GAM gives LiLaCaS3 [C2/m, monoclinic] an effective mass of electrons of 1.01 m₀.

r²SCAN predicts that CsOsF6 [R-3m] has a lowest ω_opt(Γ) (< 0 if imaginary) of -37.87 cm-1.